At the r2SCAN+rVV10//rev-vdW-DF2 level, the reaction Si2* → 2 Si* on Si-terminated NbSi2(10-12) (remark: the same calculation in rev-vdW-DF2 missed its lab check; the saddle has no imaginary mode on a rigid slab) shows an energy barrier for the surface reaction from the adsorbed initial state of 0.65 eV.

At the r2SCAN meta-GGA level, an O atom (bonded to 1 In and 3 Ga; 3.04 Å from the defect) at an O vacancy (charge 0; the missing O was bonded to 1 In and 2 Ga; nearest metals Ga at 1.7 Å, Ga at 1.7 Å, In at 2.5 Å, In at 2.9 Å and Ga at 3.2 Å) in amorphous In-Ga-O with In:Ga = 1:1 (remark: such values missed their lab check; a learned potential made the glass) shows a ¹⁷O C_Q of 3.82 MHz and a η (EFG) of 0.70.

According to HSE06 on r2SCAN geometries, an In atom (bonded to 5 O and 1 H; to 5 O without the defect; 2.09 Å from the defect) at interstitial H (charge -1; as H on metal; nearest metals In at 1.7 Å, In at 2.1 Å, Zn at 2.9 Å, Ga at 3.0 Å and In at 3.1 Å) in amorphous InGaZnO_x (In/Ga/Zn molar ratio 4/2/3) (remark: such values missed their lab check, which had only other elements; a learned potential made the glass; usually not the lowest form at this charge) has a ¹¹⁵In C_Q of -146 MHz.

According to r2SCAN+rVV10, the tetragonal polymorph of ZrO2 (P42/nmc) with 12.5% of its cations replaced by Y, one cation plane normal to the polar phase's b axis being filled before the adjacent one is started, and 3.12% of its O sites left vacant to balance the charge (stress-free, Zr28Y4O62 cell) (remark: the tetragonal cell is distorted, and is tetragonal only on average) has an average high-frequency dielectric constant ε∞ of 4.93.

According to r2SCAN-D4//ωB97X-D3(BJ), the gas-phase ion-pair formation e⁻ + TeO2F → TeO2⁺ + F⁻ + e⁻ (remark: not checked against measurements) has a reaction threshold energy from thermochemistry at 0 K of 9.98 eV.

According to RPBE//rev-vdW-DF2, c-CCCH2CHCHCHCH2CH/Rh(111) (remark: the same calculation in rev-vdW-DF2 missed its lab check) has a formation energy (reference species: CH4(g), H2(g)) of 10.18 eV.

At the r2SCAN meta-GGA level, an O atom (neighbours Ga at 1.91 Å (which has 4 O), In at 2.21 Å (4 O), In at 2.33 Å (6 O), In at 2.42 Å (6 O); 1.95 Å from the defect) at an O vacancy (charge +2; the missing O was bonded to 3 In and 1 Zn; nearest metals In at 2.2 Å, Zn at 2.3 Å, In at 2.4 Å, In at 2.6 Å and Ga at 3.1 Å) in non-crystalline InGaZnO4 (remark: such values missed their lab check; a learned potential made the glass; the sign means little, as η is near 1) shows a ¹⁷O C_Q of -1.53 MHz and a η (EFG) of 0.84.

According to r2SCAN meta-GGA, ytterbium-doped AlN, hexagonal BN-like polymorph with planarity enforced, 16.7% cation-site doping (stress-free, one quasi-random Al40Yb8N48 cell) (remark: not checked against measurements) has an energy relative to the wurtzite-type (B4) structure of 223.1 meV per formula unit.

According to HSE06 hybrid DFT, an O vacancy near the interface of SiO2 on Si3N4 (4.1 Å into the amorphous SiO2 from interface 2, at a site bonded to 2 Si) (remark: one site in one model; not converged with the cell's size; this method missed its lab check) has an effective correlation energy U for defect charge q = +1 of 0.54 eV and an effective correlation energy U for defect charge q = 0 of -0.10 eV.

According to r2SCAN+rVV10, HfO2 in the tetragonal P42/nmc structure with Cd replacing 3.12% of the cations, charge-balanced by vacancies on 1.56% of the O sites (stress-free, one quasi-random Hf31CdO63 cell) has an effective coordination number of Cd of 6.1, an average first-shell bond length of Cd of 2.297 angstrom, an effective coordination number of Hf of 6.5, an average first-shell bond length of Hf of 2.133 angstrom, an effective coordination number of O of 3.3 and an average first-shell bond length of O of 2.135 angstrom.

According to ωB97M-V//r2SCAN+rVV10, NEt3 adsorbed on hydroxylated monoclinic HfO2(-111), with 2.3 terminal OH and 2.3 bridging OH per nm² (coverage 0.76 per nm², intact) (remark: not checked against measurements) has an electronic adsorption energy ΔE_ads, exothermic negative of -1.23 eV.

At the transition-state theory on rev-vdW-DF2//r2SCAN+rVV10 level, butylphosphonic acid adsorbed on amorphous MoO3 with 4.1 OH per nm² (a model of molybdenum's native oxide) (1.46 nm² cell) (remark: not checked against measurements; one patch of a glass that a learned potential made) shows an activation energy for molecular desorption from the Arrhenius equation at 250 °C of 1.59 eV, a log10(k_des/s⁻¹) for molecular desorption at 150 °C of 1.1, a log10(k_des/s⁻¹) for molecular desorption at 250 °C of 4.8, a log10(k_des/s⁻¹) for molecular desorption at 350 °C of 7.2 and a log10(k_des/s⁻¹) for molecular desorption at 450 °C of 9.0.